crystal; space group; system; functional; remark; result
LiIrGa2; Fm-3m; -3% biaxial strain in the (001) plane; PBEsol; doubtful; strain energy 4.201 meV atom⁻¹
Ag; R-3m; [1-100] axis strained uniaxially by +1.5%; PET-OMAD-S (machine-learned potential); -; "strain energy 1.252 meV atom⁻¹; stress along the uniaxial loading direction (positive for tension) 1.497 GPa"
TiWO5; Pmc21; -2% biaxial strain in the (001) plane; PBE; -; "strain energy 3.181 meV atom⁻¹; average in-plane stress (tensile positive) -1.329 GPa"
In4Ga2PAs5; C2; (001) in-plane biaxial strain of +1.5%; PBE; -; "strain energy 2.981 meV atom⁻¹; average in-plane stress (tensile positive) 1.151 GPa"
Ni4SiGe3; Pmn21; [001] axis strained uniaxially by -3%; PBEsol; doubtful; strain energy 4.613 meV atom⁻¹
Zn2SeTe; P3m1; [0001] axis strained uniaxially by -3.6%; PET-OMat-S+D3(BJ) (machine-learned potential); -; "strain energy 9.841 meV atom⁻¹; stress along the uniaxial loading direction (positive for tension) -3.373 GPa"
BiIn3O6; R3; (11-20) in-plane biaxial strain of -2%; MACE-MPA-0 (machine-learned potential); -; "strain energy 6.543 meV atom⁻¹; average in-plane stress (tensile positive) -3.798 GPa"
Ta2Nb2AsP3; C2; -1% uniaxial strain along [010]; PBEsol; -; "strain energy 1.153 meV atom⁻¹; stress along the uniaxial loading direction (positive for tension) -2.279 GPa"